tetragonal niobium trialuminide (Al3Nb) (I4/mmm, no. 139), 0.2 at.% excess Nb, D022 structure / RPBE + transition-state theory with r²SCAN vibrations (remark: the same calculation in r2SCAN missed its lab check on diffusion in compounds; leaves out a mechanism that could be faster; a lower path may exist) / activation energy for net-transport (non-tracer) diffusion of Al along the c axis at 300 °C 2.52 eV / lg D of Al parallel to c at 100 °C, mass-transport diffusivity rather than tracer diffusivity, D in cm² s⁻¹ -35.5 / lg D of Al parallel to c at 300 °C, mass-transport diffusivity rather than tracer diffusivity, D in cm² s⁻¹ -23.7 / lg D of Al parallel to c at 400 °C, mass-transport diffusivity rather than tracer diffusivity, D in cm² s⁻¹ -20.4
surface reaction cyclo[C(CCH3)CCHCHCH](ads) → cyclo[C(CCH3)CCCHCH](ads) + H(ads) on NiSi(111) with mixed Ni/Si termination / harmonic transition-state theory on optB88-vdW//rev-vdW-DF2 (remark: the same calculation in rev-vdW-DF2 missed its lab check on barriers) / log10 k_fwd (s⁻¹) at 200 °C 6.2 / log10 k_fwd (s⁻¹) at 300 °C 7.4 / log10 k_fwd (s⁻¹) at 400 °C 8.2 / base-10 logarithm of the per-site reverse rate constant in s⁻¹ at 300 °C and unit coverages 2.6